Computed values

formula  space group  system  theory  remark  result
Ho₂WO₆  P2/c, No. 13  (211̄) face  r2SCAN meta-GGA  -  surface energy 1.06 J/m2
Sc₃ZrGe₃  R3c, No. 161  -  r2SCAN meta-GGA  -  volume 20.0 Å³/atom
MgAgAs-type ErPdSb  -  -  r2SCAN meta-GGA  -  density 9.49 g/cm³; energy above competing phases -165 meV/atom
Ca₂Bi₂Se₅  P3̄m1, No. 164  (0001) face  r2SCAN+rVV10  -  surface energy 0.14 J/m2
CuAl2S4  Fd-3m  neutral Cu vacancy  r2SCAN meta-GGA  -  change of the net moment by a vacancy 0.08 μB
La2Pt2O7  Fd-3m  -  r2SCAN meta-GGA  -  formation energy -2.13 eV/atom
Ca₅DyFeTi₅Si₆O₃₀  P1, No. 1  -  r2SCAN+U  -  density 3.93 g/cm³; energy above competing phases 6 meV/atom
Hf₃ZrN  Cm, No. 8  dilute limit of Nb doping  r2SCAN meta-GGA  -  heat of solution of Nb 0.45 eV; heat of solution of Nb at saturation 0.45 eV; change of volume by one atom of Nb -4.5 Å³
CaLa₂Te₄  I4̄2d, No. 122  (001) face  r2SCAN+rVV10  -  surface energy 0.68 J/m2
Nb₅V₂  I4/mmm, No. 139  -  r2SCAN meta-GGA  -  formation energy 0.03 eV/atom
BaGa₂O₄  P2₁, No. 4  -  r2SCAN meta-GGA  -  bulk modulus 79 GPa
AgAl₃As₂Te₂  P4̄m2, No. 115  -  a search for surface states (r2SCAN)  -  theoretical reach of empty surface states into the gap 0.00 eV; theoretical reach of filled surface states into the gap 0.00 eV; theoretical part of the gap that surface states fill 0.00 eV
Hf₄RuCu  P4/mmm, No. 123  -  r2SCAN meta-GGA  -  volume 18.6 Å³/atom
Bi₈ScIr₇O₃₂  P1, No. 1  -  r2SCANh  -  theoretical band gap 0.00 eV
LiLuS₂  R3̄m, No. 166  (0001) face, against: Si  HSE06, as a correction to r2SCAN+rVV10  -  ionisation energy by HSE06 4.98 eV; electron affinity by HSE06 2.06 eV
LaNi₂ZnAl₄  Immm, No. 71  -  r2SCAN meta-GGA  -  formation energy -0.57 eV/atom
AgPd₂Se₄  P2/m, No. 10  -  r2SCAN+rVV10  -  formation energy -0.26 eV/atom
MgCd3Te4  P-43m  -  DD-r2SCANH with spin-orbit coupling  -  theoretical band gap 2.13 eV
Cr₇(PO₄)₆  P1̄, No. 2  -  HSE06 hybrid DFT  -  theoretical band gap 2.18 eV
ordered Mg₀.₅Cd₀.₅FeTiP₃O₁₂  R3, No. 146  (011̄5) face  r2SCAN+U  perhaps lowered by a distortion  surface energy 0.81 J/m2
Hf₁₂Sn₃NbO₃₂  P1, No. 1  -  r2SCAN meta-GGA  -  formation energy -3.33 eV/atom
Ba₃Au₂  R3̄, No. 148  (101̄1) face  RPBE  relaxed again to a volume 9% larger than its try's  adsorption energy of H by RPBE -0.429 eV; adsorption energy of CO by RPBE -0.68 eV; adsorption energy of H less that of CO by RPBE 0.25 eV
Au(SO₂)(AsF₆)  P2₁/c, No. 14  -  r2SCAN meta-GGA  -  density 4.13 g/cm³; energy above competing phases 117 meV/atom; cohesive energy 3.48 eV/atom
Y₃Sn₆N₁₁  P4bm, No. 100  -  r2SCAN+rVV10  -  volume 16.0 Å³/atom